formula  system  functional  remark  result
amorphous SiO₂ with a surface OH concentration of 4.1 × 10¹⁴ cm⁻²  etch step (*O)2Si(OH)2 + HF(g) + HF(g) → (*O)SiF(OH)2 + *OH + HF(g) (HF breaking the Si-O back bond, with a second HF as the proton's relay), Si site with initial Si–O bond lengths of 1.60, 1.63, 1.64 and 1.64 Å, cell area 1.45 nm²  r2SCAN+rVV10  not checked against measurements; one patch of a glass that a learned potential made; one site of one small amorphous model; the surface is metastable, as it has a lower form  ΔE_co-ads of the two molecules prior to reaction (negative means binding) -1.47 eV; ΔE (separated reactants → separated products) -0.45 eV; overall reaction energy at the most favorable site found, separated reactants to separated products -0.83 eV; reaction energy before product desorption, relative to the separated reactants -0.78 eV
β-phase Si₃N₄(0001) with mixed surface termination, 6.0 NH₂ plus 6.0 NH per nm²  etch step (*N)SiF3 + HF(g) + HF(g) → *NH + HF(g) + SiF4(g) (HF breaking the last Si-N back bond, with a second HF as the proton's relay; once the site has reacted with 2 HF; the site also has a dative bond), cell area 1.50 nm²  HSE06-D3(BJ)//r2SCAN+rVV10  not checked against measurements; a proton is already shared or passed in the adsorbed state; other bonds change too; the reference surface relaxed to a lower form  ΔE_co-ads of the two molecules prior to reaction (negative means binding) -1.51 eV